Simulation summary

crystal  space group  case  theory  V/N [Å³ per atom]
Li6BeSi2  P3m1  -  r2SCAN meta-GGA  13.4
CaCo2Ge2  I4/mmm  -  GGA-PBEsol  15.6
In(NH3)2F3  C2/m  -  HSE06+D3  9.5
Th<sub>7</sub>O<sub>12</sub>Se<sub>2</sub>  No. 174  no spin  HSE06 hybrid DFT  15.0